Computed values

r2SCAN+rVV10 run on Bi1 K2 Sn1 [Pbcm], (100)-oriented surface, outermost layer K, subsurface Bi finished: outer atoms move out from slab middle (K) = -0.22 Å
r2SCAN run on Al1 O3 Y1 [Pnma], (100)-oriented surface, outermost layer 2 O, subsurface Y finished: outer atoms move out from slab middle (O) = -0.19 Å
r2SCAN run on SrHo2S4 [Pnma], (100) surface, ending in Sr over S finished: outer atoms move out from slab middle (Sr) = -0.46 Å
r2SCAN run on Si4 U2 W3 [P21/c], (001)-oriented surface, outermost layer a half-occupied layer of W, subsurface U finished: outer atoms move out from slab middle (W) = -0.45 Å
r2SCAN+U run on Bi2 Mn1 Ni1 O6 [C2/c], (111)-oriented surface, outermost layer O (out of Bi2O2), subsurface Bi2O (out of Bi2O2) and O finished: outer atoms move out from slab middle (O) = -0.05 Å
r2SCAN+U run on Ba1 Co1 Nd2 O5 [Immm], (100)-oriented surface, outermost layer Ba1 Co1 Nd2 O5, subsurface Ba1 Co1 Nd2 O5 finished: outer atoms move out from slab middle (Nd) = -0.07 Å, outer atoms move out from slab middle (Ba) = -0.44 Å, outer atoms move out from slab middle (Co) = -0.02 Å
r2SCAN run on Ba1 Cd2 Pt1 [Cmcm], (001)-oriented surface, outermost layer Cd, subsurface BaPt finished: outer atoms move out from slab middle (Cd) = -0.14 Å
r2SCAN+rVV10 run on Hg1 P2 [P63/mmc], (0001)-oriented surface, outermost layer a half-occupied layer of Hg, subsurface P finished: outer atoms move out from slab middle (Hg) = -0.05 Å
r2SCAN run on O6 Sr1 Ti2 Zn1 [C2/c], (001)-oriented surface, outermost layer a half-occupied layer of O, subsurface a half-occupied layer of O, Ti, O, SrZn, O, Ti, 2 O, 2 O and Ti finished: outer atoms move out from slab middle (O) = -0.95 Å
r2SCAN run on Mg1 O32 Si16 [P2/m], (110)-oriented surface, outermost layer Si (out of Si2O3), subsurface SiO3 (out of Si2O3) and O finished: outer atoms move out from slab middle (Si) = 0.17 Å
r2SCAN+rVV10 run on C8H9CoNO6 [P-1], (010)-oriented surface, outermost layer N, subsurface H finished: outer atoms move out from slab middle (N) = 0.20 Å
r2SCAN run on MgPtSi [Pnma], (100) surface, ending in Mg over Pt finished: outer atoms move out from slab middle (Mg) = -0.33 Å
r2SCAN run on B1 Ba1 Cu1 La1 O5 [P4bm], (100)-oriented surface, outermost layer a half-occupied layer of O, subsurface O finished: outer atoms move out from slab middle (O) = -0.31 Å
r2SCAN+rVV10 run on Ba1 Rb1 S4 Ta1 [Pnma], (100)-oriented surface, outermost layer S (out of BaS), subsurface Ba finished: outer atoms move out from slab middle (S) = -0.14 Å
r2SCAN run on Pt1 Tm2 [Pnma], (100)-oriented surface, outermost layer Tm, subsurface Tm and Pt finished: outer atoms move out from slab middle (Tm) = -0.35 Å
r2SCAN run on ZrCuGa [P63/mmc], (0001) surface, ending in half a plane of Zr over CuGa finished: outer atoms move out from slab middle (Zr) = -0.34 Å